- Pb4Zr3TiO12 (Pm, monoclinic), gap: HSE06, wavelength: 589, thickness: 500: r2SCAN with independent particles and HSE06's gap, where absorption reaches 1 per μm (remark: by direct transitions alone, 0.17 eV above the indirect gap) photon energy at α = 1 × 10⁴ cm⁻¹ 4.09 eV
- c-Zr3N4, temperature: 300, doping: 20: r2SCAN with spin-orbit coupling electron conductivity effective mass m*_c (n = 10²⁰ cm⁻³, T = 300 K) 0.45 m0, maximum n-type power factor at 300 K (τ = 10 fs) 5.2 μW/(cm K²), maximum n-type power factor along the best axis at 300 K (τ = 10 fs) 5.2 μW/(cm K²), transport effective mass of holes for p = 10²⁰ cm⁻³ at 300 K 0.86 m0, peak thermoelectric power factor (PF) for holes at 300 K with a constant relaxation time of 10 fs 10.2 μW/(cm K²), (S²σ)_max for hole doping along the highest-PF axis (CRTA, τ = 10 fs, T = 300 K) 10.2 μW/(cm K²)
- InAl3As4 (P-43m): r2SCAN+rVV10 bulk modulus B 73 GPa
- Cd3Zn17O20 (P-4, tetragonal): HSE06 density 5.88 g cm⁻³, energy relative to the most stable decomposition products 24 meV/atom
- GeSiBr (P-3m1): rev-vdW-DF2 average volume per atom 26.0 Å3/atom
- ScHfAu2 (Fm-3m, cubic): revTPSS net magnetic moment μ 0.00 μ_B/atom
- Ga2GeO5 (C2/m, monoclinic): HSEsol net magnetic moment μ 0.00 μ_B/atom
- AgMg2AlTe4 (I-42m, tetragonal), (110) slab: r²SCAN surface energy per unit area 0.36 J/m^2
- BeO (F-43m, cubic), temperature: 300, grain: 20: PBEsol lattice thermal conductivity κ_l parallel to c at T = 300 K from Boltzmann transport calculations with the PBEsol functional 426.15 W/m-K; vs measured: BeO (P63mc): thermal conductivity = 2.5 W/(cm K) (approximate)
- MgCo2O4 (R3m, rhombohedral): r²SCAN average volume per atom 9.6 Å3/atom
- BaSbO3 (I4/m, tetragonal), (101) slab: r²SCAN surface energy per unit area 0.35 J/m^2
- CdZn3Sb8 (C2, monoclinic): r²SCAN bulk modulus B 42 GPa
- PaNbO5 (C2/m, monoclinic), element: O: harmonic phonons in HSE06 (as a correction to r2SCAN's) lowest HSE06 optical phonon frequency at Γ (negative if imaginary) 55 1/cm, ω_max(Γ) (HSE06, no LO-TO splitting) 923 1/cm, HSE06 frequency of the lowest cell-doubling zone-boundary mode (imaginary modes shown as negative) 27 1/cm, largest imaginary phonon frequency (HSE06, given as negative, 0 if none) 0 1/cm, highest phonon wavenumber from the HSE06 hybrid functional 960 1/cm, ⟨ω_ph⟩ (HSE06) 327 1/cm
- Ti4N3 (R-3m): r2SCAN, from the Fermi surface average plasma frequency ω_p 3.53 eV
- CoNi2 (Cmcm, orthorhombic): r²SCAN average volume per atom 10.6 Å3/atom
- Na2LiBe2F7 (P-421m, tetragonal): r²SCAN bulk modulus B 43 GPa
- LiZnGe (P-6m2, hexagonal), (0001) slab, different surface termination: r²SCAN surface energy per unit area 0.55 J/m^2
- Cr2SnO6 (P42/mnm, tetragonal): r2SCAN+U site magnetic moment (max.) 1.86 μ_B, saturation magnetisation μ_0M_s 0.50 T, absolute value of the spin polarization at E_F 100 %, lowest energy among non-FM spin configurations, referenced to FM 32 meV per magnetic atom
- In4AsSe3 (Pm-3m, cubic), (211) slab: r²SCAN surface energy per unit area 0.31 J/m^2
- ZnAl2SiN4 (I-42m): DD-r2SCANH with spin-orbit coupling minimum direct energy gap less the fundamental gap with the dielectric-dependent hybrid DD-r²SCANH 0.23 eV
- (SF3)(BF4) (Cmc21): r2SCAN+rVV10 formation energy from the elements -2.37 eV atom⁻¹; vs measured: (SF3)(BF4) (phase not stated): formation enthalpy = -2025 kJ/mol (298 K)
- BaMgZnS3 (Pmn21, orthorhombic): r²SCAN density 3.50 g cm⁻³, energy relative to the most stable decomposition products 130 meV/atom, E_coh 3.92 eV atom⁻¹
- CdP2 (I4122, tetragonal): G0W0 with spin-orbit coupling theoretical bandgap energy 1.46 eV; vs measured: CdP2 (phase not stated): band gap = 1.93 eV (approximate)
- Sc7B8O3 (P-6m2, hexagonal): r²SCAN theoretical bandgap energy 0.00 eV